Crystal, Space group, Case, Theory, Result
Mn₂ZnAl₆Sb₆Te₃, "R3, rhombohedral", -, HSE, calculated band gap 1.98 eV
ZrPtSn, "F4̄3m, cubic", carriers: holes, "a model fitted to full electron-phonon transport (PBEsol, on bands fitted to HSE06's, with spin-orbit coupling)", "best power factor with holes, as a mean over directions, by a model fitted to full matrix elements 31 μW/(cm K²)"
Ba₄LaO₅, "I4, tetragonal", -, r²SCAN, volume 20.3 Å³ per atom
CuAsTeSe, "Pmc2₁, orthorhombic", -, r2SCAN+rVV10, net moment 0.00 μB per atom